Q: What does r²SCAN give for Li4CrMn3O8 (P-1)?
A: The net magnetic moment μ is 0.06 μB/atom.

Task: estimate the GGA-PBEsol result for Li$_{2}$MnF$_{5}$ (C2/c) (-1% [010] uniaxial strain) (remark: not the ground state).
Answer: net magnetic moment μ 0.50 μB/atom

Q: What does GGA-PBEsol give for NbV$_{3}$O$_{8}$ (Pmmm)?
A: The net magnetic moment μ is 0.31 μB/atom.

Task: estimate the r²SCAN result for Sr$_{2}$Cr$_{4}$O$_{9}$F$_{2}$ (C2/m).
Answer: net magnetic moment μ 0.47 μB/atom

Q: What does GGA-PBEsol give for MnPtNi$_{6}$ (Fm-3m) (biaxial ε$_{∥}$ = +2.4%, (111) plane)?
A: The net magnetic moment μ is 0.96 μB/atom.

Task: estimate the GGA-PBE result for ordered Ba$_{0.5}$Ca$_{0.5}$MnBi$_{2}$ (P4mm) ((100) biaxial strain, ε$_{∥}$ = +2%, ε$_{⊥}$ = 0) (remark: not the ground state).
Answer: net magnetic moment μ 1.01 μB/atom

Task: estimate the PBE+D3(BJ) result for V$_{2}$SSe$_{2}$ (P-3m1) (pressure: 2 GPa).
Answer: net magnetic moment μ 0.77 μB/atom

Q: What does r²SCAN give for NaFeF3 (Cmcm)?
A: The net magnetic moment μ is 0.80 μB/atom.